With r2SCAN+rVV10, we obtain for a neutral N interstitial in Ru5CuAl6 (Immm) (24-atom cell, from the pure elements) a defect formation energy of 1.0 eV.
With SevenNet-l3i5 (machine-learned potential), we obtain for a neutral vacancy on the Y sublattice (VY) in GaSe2Y (R-3m) (28-atom cell, chemical potentials of the pure elements) a defect formation energy of 4.6 eV.
With HSE06, we obtain for a neutral Al vacancy (4-fold site) in RhZn2Al6 (P31m) (27-atom cell, from the pure elements) (remark: doubtful: it includes the strain energy of another functional's geometry) a defect formation energy of 1.2 eV.
Calculations on a neutral vacancy on the S sublattice (VS) in AlKS2 (C2/c) (32-atom cell, chemical potentials of the pure elements) with r2SCAN yield a defect formation energy of 3.8 eV.
With PET-OMat-S (machine-learned potential), we obtain for a neutral vacancy on the Sc sublattice (VSc) (site 1 of 2) in InN8Sc3Y4 (P2/m) (32-atom cell, chemical potentials of the pure elements) a defect formation energy of 9.3 eV.
With SevenNet-0 (machine-learned potential), we obtain for a neutral Ta-on-Hf antisite defect (TaHf) in C4HfTa3 (Cmmm) (32-atom cell, chemical potentials of the pure elements) a defect formation energy of 0.9 eV.
With SevenNet-0+D3(BJ) (machine-learned potential), we obtain for a neutral S-on-Ga antisite defect (SGa) (site 3 of 3) in Ga3In5S3Se5 (P3m1) (48-atom cell, chemical potentials of the pure elements) a defect formation energy of 1.8 eV.
With HSE06, we obtain for a neutral In-on-P antisite defect (InP) in GaInPSb (I2_12_12_1) (32-atom cell, chemical potentials of the pure elements) (remark: doubtful: it includes the strain energy of another functional's geometry) a defect formation energy of 2.2 eV.